Computed values

Task: estimate the r²SCAN result for an In atom (bonded to 5 O; to 6 O without the defect; 2.47 Å from the defect) at an O vacancy (charge +2; the missing O was bonded to 3 In; nearest metals In at 2.3 Å, In at 2.5 Å, In at 2.7 Å, Ga at 3.3 Å and Ga at 3.9 Å) in amorphous In-Ga-Zn-O (In:Ga:Zn = 1:2:1) (remark: such values missed their lab check, which had only other elements; a learned potential made the glass).
Answer: quadrupole coupling C_Q of ¹¹⁵In -330 MHz and field-gradient asymmetry η 0.26

Q: What does optB88-vdW//r2SCAN+rVV10 give for Mo(C6H6)2 adsorbed on a full inhibitor layer of (dimethylamino)trimethylsilane (bound by SiMe3(NMe2) + H* → SiC3H9* + C2H7N; 2.8 per nm²) on a-SiO2 (4.1 OH/nm²) (1.45 nm² supercell) (remark: not checked against measurements; a structure isn't fully relaxed; one patch of a glass that a learned potential made; the slab has a lower form)?
A: The molecular adsorption energy (negative if bound) is -0.81 eV.

Task: estimate the HSE06 on r2SCAN geometries result for an In atom (bonded to 5 O; to 6 O without the defect; 2.62 Å from the defect) at an O vacancy (charge 0; the missing O was bonded to 2 In and 2 Zn; nearest metals Zn at 1.6 Å, In at 2.0 Å, Zn at 2.2 Å, In at 2.6 Å and Zn at 2.7 Å) in amorphous In-Zn oxide (In:Zn = 1:3) (remark: such values missed their lab check, which had only other elements; a learned potential made the glass; it may ionize in a larger cell).
Answer: quadrupole coupling C_Q of ¹¹⁵In 333 MHz

Task: estimate the transition-state theory on ωB97M-V//r2SCAN+rVV10 result for the reaction H* + H* → H2(g) (recombinative desorption) at the two atoms of one dimer (Si-H and Ge-H) on H-passivated Si(001)-(2×1) (2.36 nm² surface cell) (remark: r2SCAN+rVV10 missed its lab check on barriers; a higher saddle may lie on the way; other bonds change too; the surface rearranged as it relaxed).
Answer: log10 of the rate constant of crossing the barrier in s⁻¹ (400 °C) -5.0, log10 of the rate constant of crossing the barrier in s⁻¹ (600 °C) -0.8, log10 of the rate constant of crossing the barrier in s⁻¹ (800 °C) 1.9 and log10 of the rate constant of crossing the barrier in s⁻¹ (1000 °C) 3.7

Q: What does PBEsol + defect scattering theory give for Bi on a lattice site in cubic Al in Fm-3m?
A: The residual resistivity in the dilute limit is 1.31 μΩ cm per at.%.

Q: What does HSE06 give for an O atom (bonded to 4 Zr at 2.18 to 2.44 Å; 2.1 Å into the amorphous ZrO2 from the interface) in a stack of amorphous Al2O3 with an amorphous ZrO2 overlayer (remark: one small model of the interface)?
A: The intrinsic-atomic-orbital (IAO) charge of O (ground state) is -0.86 e.

Task: estimate the B2GP-PLYP-D3(BJ)//ωB97X-D3(BJ) result for gaseous Rh(EtCp)(C2H4)2 (name: (ethylcyclopentadienyl)bis(ethylene)rhodium) (remark: not checked against measurements; the ion is at best metastable).
Answer: adiabatic electron affinity -0.25 eV and anion vertical detachment energy 0.45 eV

Q: What does CCSD(T)//ωB97X-D3(BJ) give for RhCl⁻ formation through loss of neutral NH2 in DEA to gaseous RhCl(NH2) (remark: not checked against measurements; a ground state's spin is unsure)?
A: The thermochemical threshold energy at 0 K is 0.98 eV.